Computed values

With r2SCAN+U, we obtain for Sr3MnO5 (P4/nmm) a volume of 13.9 Å³ per atom.

With r2SCAN+rVV10, we obtain for monoclinic YHfSnN₃ (Cm) a net moment of 0.00 μB per atom.

With r²SCAN, we obtain for MgNb3Mn3Be5 (P3m1) a bulk modulus of 112 GPa.

With PBEsol+DMFT at 600 K, paramagnetic, we obtain for tetragonal Rb₃PdO₂ (P4₁2₁2) (double counting: following, kelvin: 600) a gap of the paramagnet by DMFT of 1.0 eV, a paramagnet's largest lasting local moment along one axis by DMFT of 0.80 μB and a largest instantaneous local moment along one axis by DMFT of 1.04 μB.

With r²SCAN, we obtain for orthorhombic Ba₂MoN₂ (P2₁2₁2) (remark: the magnetic order is undecided) a largest atomic moment of 0.04 μB, a magnetisation of 0.01 T and a size of the spin polarisation at Fermi level of 1 %.

With r²SCAN, we obtain for rhombohedral Cr₆B (R3̄m) a net moment of 0.00 μB per atom.

Calculations on monoclinic CdZn₂S₃ (Cc) with r²SCAN yield an energy of formation of -0.91 eV per atom.

Calculations on TaNbGe2As6 (C2/m) with r2SCAN+rVV10 yield an energy of formation of -0.28 eV per atom.